According to r2SCAN+rVV10, YSe(100) (Fm-3m)/LaOBr(001) (P4/nmm) (remark: this method failed a lab check: work of separation) has a work of separation of 0.67 J/m². According to r2SCAN+rVV10 with HSE06 band edges, the CuGaTe<sub>2</sub>(110) (I-42d)/ZnTe(110) (F-43m) heterojunction (remark: this method missed its lab check) has a conduction band discontinuity ΔE<sub>c</sub> (positive if higher in CuGaTe<sub>2</sub>) of -0.42 eV.